Task: estimate the GGA-PBEsol result for ZrTiNi in P4/nmm, tetragonal.
Answer: cell volume per atom 16 Å³ per atom